Simulation summary

dissociation of adsorbed TiHCl into adsorbed TiH and Cl on the N/Ti-terminated TiN(100) surface by harmonic transition-state theory on optB88-vdW//rev-vdW-DF2 (remark: the same calculation in rev-vdW-DF2 missed its lab check on barriers) → log10 of the forward rate coefficient in s⁻¹ at 200 °C -3.7, log10 of the forward rate coefficient in s⁻¹ at 300 °C -0.9, log10 of the forward rate coefficient in s⁻¹ at 400 °C 1.2, log₁₀(k_−1/s⁻¹), reverse step, per site with θ = 1 for each reacting adsorbate, T = 300 °C 11.8
interstitial H in amorphous In-Ga-Zn oxide (In:Ga:Zn = 2:1:1) by HSE06 hybrid DFT (remark: a learned potential made the glass; not checked against measurements) → σ_sites of the minimum single-hop proton hopping barrier to another O, q = +1 0.28 eV
bare W(110), reaction Hf(MeCp)2Me(OMe) → C14H19HfO* + H* (by C-H scission; Hf(MeCp)2Me(OMe) = methoxo(methyl)bis(methylcyclopentadienyl)hafnium) at a full inhibitor layer of butanethiol (bound by BuSH → C4H9* + S* + ½ H2; 2.7 per nm²), 1.48 nm² cell, gas at 10 Pa by transition-state theory on rev-vdW-DF2//r2SCAN+rVV10 (remark: not checked against measurements; with estimated vibrations) → Ea(from adsorbed state, 250 °C) in the Arrhenius rate law 1.09 eV, common logarithm of the forward reaction rate coefficient (per second, from the adsorbed state) at 250 °C 0.2, log10 of the backward rate constant (s⁻¹) at 250 °C 6.2, log10 of the reaction probability at 250 °C -11.8
glassy InGaZnO4, Ga atom (bonded to 4 O; 3.39 Å from the defect) at an O vacancy holding two H (charge 0; as two H on metals; the missing O was bonded to 3 In and 1 Zn; nearest metals In at 1.8 Å, Zn at 2.0 Å, In at 2.2 Å, In at 2.6 Å and Ga at 3.5 Å) by r2SCAN meta-GGA (remark: such values missed their lab check; a learned potential made the glass; includes a lasting rearrangement of the glass) → ⁷¹Ga quadrupole coupling C_Q (eQV_zz/h) 15.9 MHz, EFG tensor asymmetry 0.72
initially clean InP(110) with 6.1 adsorbed HF molecules per nm², 1.47 nm² cell by rev-vdW-DF2//r2SCAN+rVV10 (remark: r2SCAN+rVV10 missed its lab check on level shifts) → change in vacuum level on surface modification, aligned to the potential in the slab interior 0.53 eV
WSi2 [I4/mmm, no. 139], randomly distributed H interstitials, 3.2 per 100 lattice sites, atoms at rest, averaged over directions by PBEsol + Kubo-Greenwood (remark: not checked against measurements; over 15% unsure, as the sampled cells differ; the extrapolation to zero broadening is over 20% unsure; the cells have too few levels near the Fermi level for a sure extrapolation; may be somewhat high, as the method gives the perfect crystal a resistivity too; the host has few or slow carriers, so it may be off severalfold) → residual (zero-temperature) resistivity 5.2 μΩ-cm, specific residual resistivity of the defects ρ0/c 1.6 μΩ cm per % of sites
OH-functionalized silicon (111) with a single Si-OH bond at each outermost atom, etch step (*Si)3Si(OH) + HBr(g) → (*Si)3SiBr + H2O(g) (HBr replacing OH), 1.15 nm² cell by r2SCAN+rVV10 (remark: the saddle covers only a later part of the step) → out-of-plane dipole change per cell at the transition state (relative to the surface before reaction, positive outwards) -0.28 e Å, Hirshfeld charge on the reacting Si atom at the transition state 0.15 e, Hirshfeld charge on the reacting O atom at the transition state -0.17 e, Hirshfeld charge on the reacting Br atom at the transition state -0.19 e, Hirshfeld charge on the reacting H atom at the transition state 0.14 e
gas-phase reaction Ga(nPr)Cl2 → GaHCl2 + propene by r2SCAN-D4//PBE0-D3(BJ) (remark: not checked against measurements) → ΔH(298 K) of reaction 120.3 kJ/mol
gas-phase ion-pair formation e⁻ + HtBu-amd → tBu-amd⁺ (rearranged) + H⁻ + e⁻, parent molecule: N,N'-di-tert-butylacetamidine by ωB97M-V//ωB97X-D3(BJ) (remark: not checked against measurements) → thermochemical threshold Eth(0 K) 8.57 eV
amorphous In-Ga-Zn oxide (In:Ga:Zn = 1:3:2), Zn atom (bonded to 4 O at 1.90 to 2.07 Å), defect-free, quenched sample 2 by HSE06 on r2SCAN geometries (remark: such values missed their lab check; a learned potential made the glass) → ⁶⁷Zn quadrupolar coupling constant C_Q -22.6 MHz
reaction IrCp(CO)2* → Ir(cyclo[CCHCHCHCH])(CO)2* + H* on Ir(111) by rev-vdW-DF2 → C-H bond length in the transition state (breaking bond) 1.44 Å, ν_imag of the transition state (magnitude, slab frozen) 711 cm^-1, Q_ads^TS (Bader, net) -0.12 e, ZPE correction to Ea,fwd -0.14 eV
initially bare Cu(111), then modified (added Cl: 4.6 per nm²), recoil ejection of CuCl from the surface, kick along the outward normal to the group CuCl as a whole with ligands that it shared with its neighbours, which has 9 Cu-Cu and 2 Cl-Cu bonds to the surface and whose Cu lies 1.82 Å below the highest atom, 0.66 nm² cell at 0 K by r2SCAN+rVV10 on r2SCAN geometries (remark: the same calculation in r2SCAN missed its lab check on differences between elements' cohesive energies) → energy to remove a neutral CuCl fragment to infinity without any relaxation 5.28 eV
clean Mo(110) surface, reaction [C4H9O3P]H* + Mo(NtBu)2(NMe2)2 → [C4H9O3P]Mo(NtBu)2(NMe2)* + HNMe2 (Mo(NtBu)2(NMe2)2 = bis(tert-butylimido)bis(dimethylamido)molybdenum) at a full inhibitor layer of butylphosphonic acid (bound by BuPO3H2 → PC4H10O3* + ½ H2; 5.9 per nm²), less one molecule per cell,, 1.54 nm² cell by optB88-vdW//r2SCAN+rVV10 (remark: not checked against measurements; from a constrained structure, not a true saddle; the reference layer relaxed to a lower form) → ΔETS (vs. separated reactants) 3.82 eV, barrier height measured from the adsorbed state 4.74 eV
the gas-phase dissociative ionization e⁻ + PtI2 → PtI⁺ + I + 2 e⁻ by r2SCAN-D4//ωB97X-D3(BJ) (remark: not checked against measurements; includes a large, rough spin-orbit shift) → thermochemical threshold Eth(0 K) 11.72 eV
thermal ALD of rhodium films on Rh(111) from [Rh(acac)3] with consecutive HI and H2 exposures, doses: 10 Pa for 2 s then 100 Pa for 10 s then 100 Pa for 10 s, with 5 s purges, acac: acetylacetonate by a mean-field microkinetic model on optB88-vdW//rev-vdW-DF2 (worse than guessing on published processes) (remark: this model missed its lab check; the model has no sink for the precursor's carbon, so any that stays limits growth) → ALD window lower temperature limit, 50–400 °C scan 175 °C
vacancy-compensated Co-doped Pca2₁ Hf0.5Zr0.5O2, Co on 3.12% of cation sites and vacancies on 1.56% of O sites, stress-free, one quasi-random Zr16Hf15CoO63 cell, lowest unconstrained path found for polarization reversal in 32 formula units by HSE06 on r2SCAN+rVV10 geometries (remark: not checked against measurements) → energy barrier to polarisation reversal, ΔEb 43.2 meV per formula unit